1. bare TiN (100) substrate, surface Ti atom (bonded to 5 N, and to Cl of the adsorbate; 0.1 Å below the adsorbate-free surface's top heavy atom; one of 2 alike) beside the adsorbed product of the step BCl3 → BCl2* + Cl*, adsorbed at an areal density of 0.86/nm²: r2SCAN ΔSCF on r2SCAN+rVV10 geometries (remark: its lab check passed, but had no case like this; its calibration, in a metal, may not carry over; the product may have lower forms) core-level Ti 2p3/2 binding energy (from the Fermi level, calibrated to one measured line) 454.81 eV